Computed values

CaMnF6 (R-3) (start: r²SCAN) was studied in DFT (r2SCAN), where its r2SCAN mean-field band gap underlying one-shot GW equals 3.54 eV.
Na2CuF4 (P21/c) (start: r²SCAN) was studied in DFT (r2SCAN), where its r2SCAN mean-field band gap underlying one-shot GW equals 1.76 eV.